Computed values

Crystal & Symmetry & Theory & Remark & Volume [Å³ per atom] \\
\hline
TaSi & #71 & SevenNet-l3i5 (machine-learned potential) & doubtful: it relaxed to a cell whose proportions differ from the given one's by over 8% & 16.4 \\